Within HSE06 ΔSCF on r2SCAN+rVV10 geometries, a surface Zn atom (bonded to 4 O, and to Ti of the adsorbate; 1.4 Å below the adsorbate-free surface's top heavy atom) beside the adsorbed product of the step Ti(OiPr)4 → Ti(OiPr)3* + OiPr* on clean wz-ZnO(10$\bar{1}$0) surface (surface coverage 0.75 nm⁻²) (remark: its lab check passed, but had no case like this; its calibration, in a metal, may not carry over; the product may have lower forms) is found to have a binding energy E$_{b}$ of the zinc 2p3/2 level with respect to the vacuum level of the surface without adsorbates (calibrated to one measured line) of 1026.89 eV.